Calculated properties

pyrope (Al2Mg3Si3O12), Ti at the Al position (TiAl), growth conditions giving the lowest defect formation energy by r²SCAN with HSE06 band edges -> formation energy with the Fermi level at midgap 0.02 eV
BaGeTeO6 in P312, interstitial O (O_i) by r²SCAN with HSE06 band edges -> E(-1/-2) - E_VBM 4.93 eV, E_CBM - E(-1/-2) 0.10 eV